Simulation summary

## rhombohedral CsCeCo2Br8 (space group R-3, rhombohedral)
r2SCAN+U+rVV10 shifted to the HSE06 gap results
direct absorption onset at α = 1 μm⁻¹: 4.71 eV
calculated absorption edge offset above Eg: 1.13 eV
direct absorption onset at α = 10 μm⁻¹: 5.37 eV
direct absorption coefficient at 589 nm: 0.00 per μm
ideal solar cell efficiency for a 0.5 μm thick absorber with direct absorption only: 0.0 %